Calculated properties

PBEsol gives trigonal ordered Mg0.5Zn0.5O in No. 156 (+1% (11-20) biaxial strain) an elastic strain energy of 1.198 meV atom⁻¹ and a half-trace of the in-plane stress tensor (compression negative) of 1.793 GPa. rev-vdW-DF2 gives monoclinic Ge4 S1 Se2 Te1 in No. 6 (ε = -2.25% along [010], all other strain components zero) an elastic strain energy of 3.594 meV atom⁻¹ and a σ_uniaxial (tensile > 0) of -2.059 GPa. PET-OMAD-S+D3(BJ) (machine-learned potential) gives trigonal Hf1 S8 Sn2 Zr1 in No. 156 (-0.8% (0001) biaxial strain) an elastic strain energy of 1.470 meV atom⁻¹ and a half-trace of the in-plane stress tensor (compression negative) of -1.415 GPa. r²SCAN predicts that trigonal ordered Hg0.5Zn0.5Se in No. 156 (+1% (0001) biaxial strain) has an elastic strain energy of 1.415 meV atom⁻¹ and a half-trace of the in-plane stress tensor (compression negative) of 0.902 GPa. PBEsol gives SiO2 in P6222 (-3% biaxial strain in the (10-10) plane) an elastic strain energy of 16.75 meV atom⁻¹ and a half-trace of the in-plane stress tensor (compression negative) of -6.253 GPa. PET-MAD-S 1.6 (machine-learned potential) predicts that tetragonal O6 Sn1 Sr2 Ti1 in No. 87 (ε = +1.5% along [001], all other strain components zero) has an elastic strain energy of 2.634 meV atom⁻¹ and a σ_uniaxial (tensile > 0) of 4.404 GPa. SevenNet-l3i5+D3(BJ) (machine-learned potential) gives orthorhombic Ba2 Ge1 in No. 62 (uniaxial [100] strain of +2%) an elastic strain energy of 0.849 meV atom⁻¹ and a σ_uniaxial (tensile > 0) of 0.359 GPa. PET-OMAD-S (machine-learned potential) predicts that rhombohedral C1 Hf1 N1 Ti1 in No. 166 (uniaxial [11-20] strain of -2%) has an elastic strain energy of 5.301 meV atom⁻¹ and a σ_uniaxial (tensile > 0) of -8.005 GPa. MEAM (force field) predicts that Co3Cu in I4/mmm (+0.8% biaxial strain in the (110) plane) has an elastic strain energy of 1.463 meV atom⁻¹ and a half-trace of the in-plane stress tensor (compression negative) of 2.548 GPa. PET-OMAD-S (machine-learned potential) predicts that a 2D form of Pt1 S2 Se2 Zr1 (uniaxial ε = +4.5% along the shortest lattice translation) has an elastic strain energy of 15.22 meV atom⁻¹ and a σ2D (uniaxial, tensile positive) of 3.060 N/m. PBEsol predicts that trigonal Al2 As2 Ga1 P1 in No. 156 (+1% (0001) biaxial strain) has an elastic strain energy of 2.219 meV atom⁻¹ and a half-trace of the in-plane stress tensor (compression negative) of 1.649 GPa. PET-MAD-S 1.6+D3(BJ) (machine-learned potential) gives cubic Ba1 Bi1 Na1 O6 Zr1 in No. 216 (+2.4% (001) biaxial strain) an elastic strain energy of 16.52 meV atom⁻¹ and a half-trace of the in-plane stress tensor (compression negative) of 7.315 GPa.